Calculations on AsAuGe (C2, #5) with r2SCAN+rVV10 yield a K_0 of 80 GPa.
Calculations on GeSeS (I212121) (temperature: 900, bands: hse06, carriers: holes, doping: 19) with AMSET without the carriers' screening of phonons (r2SCAN's bands fitted to HSE06's, with spin-orbit coupling) yield a Seebeck coefficient calculated with AMSET at 900 K and a hole concentration of 10¹⁹ cm⁻³ of 549 μV/K, an AMSET-calculated p-type power factor maximized over carrier concentration at 900 K of 4.9 μW/(cm K²), a p-type PF_max (AMSET, best axis, 900 K) of 6.8 μW/(cm K²), a p-type power factor anisotropy at 900 K (AMSET, best-axis peak over worst-axis value at the same doping) of 2.0 and a p-type zT_max at 900 K for an assumed κ_lat of 0.37.
With r2SCAN+rVV10, we obtain for Ti2Ge (titanium germanide) (P-62m, #189) a mean linear thermal expansion coefficient at room temperature within the full quasi-harmonic approximation (r2SCAN) of 8.4 10⁻⁶/K, a fraction of the positive contribution to thermal expansion canceled by modes with negative Grüneisen parameters at room temperature (r2SCAN) of 0.00 % and a Young's modulus × (r2SCAN+vdW average linear CTE at room temperature)² of 13.8 J/(m³ K²).
With hybrid DFT (HSE06), we obtain for Ag2S3SnTeZn (Cm, #8) a formation enthalpy of -0.42 eV per atom.